First-principles data

rev-vdW-DF2 run on rhombohedral Pb₃ZnSe₂Te₂ [R3̄m, No. 166] finished: energy of formation = -0.4 eV per atom